{"formula": "freestanding polar orthorhombic (Pmn2_1) HfO2 (101) slab with 5 cation layers", "case": "surfaces labeled by the direction of P in the as-cut film, nothing adsorbed, axes of the 3.4 × 5.1 × 3.8 Å cell", "xc": "r²SCAN+rVV10", "remark": "not checked against measurements; the film left that phase as it relaxed, and what it became depends on the search", "surface excess stress per side of the slab, parallel to the 5.09 Å cell axis (negative if compressive) [N/m]": 2.15, "surface excess stress per side of the slab, at right angles to the 5.09 Å cell axis (negative if compressive) [N/m]": 2.84, "abs. excess shear stress (per face, along the 5.09 Å cell axis) [N/m]": 0.71}